DFT results

When an O vacancy with added N near the interface of amorphous SiO2 on β-Ga2O3(-201) (1.0 Å into the β-Ga2O3 from interface 1) is calculated with r2SCAN (remark: one site in one model; a metastable level in HSE06; the same calculation in HSE06 missed its lab check), the transition level above valence band of β-Ga2O3 (0/-1) is 0.88 eV.